Computed values

DFT-r2SCAN predicts that an O atom (bonded to 1 In, 1 Ga and 1 Zn; 3.03 Å from the defect) at an O vacancy holding one H (charge -1; as H on metal; the missing O was bonded to 1 In, 1 Ga and 2 Zn; nearest metals Ga at 1.7 Å, Zn at 1.9 Å, In at 2.4 Å, Zn at 2.5 Å and Ga at 3.5 Å) in amorphous phase of InGaZnO4 (3 K/ps quench) (remark: not checked against measurements; a learned potential made the glass; it may ionize in a larger cell; metals trap two of the electrons, and in HSE06 such forms are almost never as stable as charge +1; without the cell's charged background, about 0.2 eV higher per unit of positive charge; with the core hole its sign may differ) has an initial-state ΔBE(O 1s) vs. the O mean in the defect-free film of -0.66 eV and an initial-state ΔBE(O 1s) vs. the same atom without the defect of -0.37 eV.